First-principles data

Within r2SCAN meta-GGA, Li2BiPaO6 (R-3) is found to have a me* of 2.20 mₑ.
The Mössbauer signal from 155Gd nuclei in Gd4CoAt5 (P-1, No. 2) was studied in r²SCAN+rVV10, where its average isomer shift relative to the SmPd3 source equals 0.41 mm/s.
Ni4RhGa5 (P4/mmm, No. 123) was studied in r2SCAN meta-GGA, where its heat of formation equals -0.42 eV atom⁻¹.
Within r2SCAN meta-GGA, Sc4Mo2Ga3C3 (C2/c, No. 15) is found to have a minimum molybdenum–carbon bond distance d_min of 2.07 Å, a minimum scandium–carbon bond distance d_min of 2.27 Å and a NN Ga–Ga separation of 2.62 Å.
Within r2SCAN meta-GGA, Gd2AuAl6Si4 (R-3m, No. 166) is found to have a ratio of absorption cross-section to particle volume for a small sphere suspended in water at wavelengths of 400 to 700 nm of 12 μm²/μm³ and a ratio of absorption cross-section to particle volume for a small sphere suspended in water at wavelengths of 700 to 1350 nm of 5.9 μm²/μm³.
ordered TaGa0.5Al0.5 (Cmcm, No. 63) was studied in r2SCAN meta-GGA, where its 5d orbital population per Ta atom (occupied states) equals 4.1, its Ta 5d-band center vs. EF (occupied states) equals -2.08 eV, its 4s orbital population per Ga atom (occupied states) equals 1.0, its Ga 4s-band center vs. EF (occupied states) equals -7.52 eV, its 4p orbital population per Ga atom (occupied states) equals 2.4 and its Ga 4p-band center vs. EF (occupied states) equals -3.61 eV.
Rb3AgZn2F9 (P-3m1, No. 164) was studied in r2SCAN meta-GGA, where its T_ord (mean field) equals 232 K, its Curie–Weiss θ equals 232 K and its magnon band width equals 185 meV.
Within r2SCAN meta-GGA, Zr3NbRh2 (P4/mmm, No. 123) is found to have a compression modulus of 156 GPa.